First-principles data

tetragonal LuBiAl$_2$O$_6$ [P4/mmm] by DFT-LDA → elastic constant C33 394.8 GPa, elastic constant C44 152.4 GPa
sellaite (MgF$_2$) by GGA-PBEsol → elastic constant C33 197.6 GPa, elastic constant C44 51.95 GPa, Poisson's ratio (Hill average) 0.283, longitudinal speed of sound in a polycrystal 7.299 km/s, transverse speed of sound in a polycrystal 4.016 km/s, elastic Debye temperature 599.4 K [experiment: C33 201 GPa (single crystal), C44 56.5 GPa (single crystal), Poisson's ratio 0.27 (polycrystal, hot pressed), longitudinal speed of sound 7.4 km/s (rutile, polycrystal), transverse speed of sound 4.164 km/s (rutile, polycrystal, 298 K, ultrasonic pulse), Debye temperature 602 K (rutile, from elastic constants)]